1. MgHgSe2 (P3m1): r2SCAN ΔHf -0.85 eV atom⁻¹
2. AuGaSTe (I2₁2₁2₁, #24): PET-OMAD-S (machine-learned potential) lowest optical phonon frequency at Γ (imaginary shown as negative) -28.69 cm⁻¹
3. Ga₃AlP₂Sb₂ (P3m1, #156), fixed Ga₃AlP₂As₂ cell: N12-SX calculated lowest direct band-gap energy E_dir 0.548 eV
4. Ru₃Sn₂Si (Cmmm, #65): r2SCAN (remark: without LO-TO splitting) highest-frequency Γ mode without LO–TO splitting 338 cm⁻¹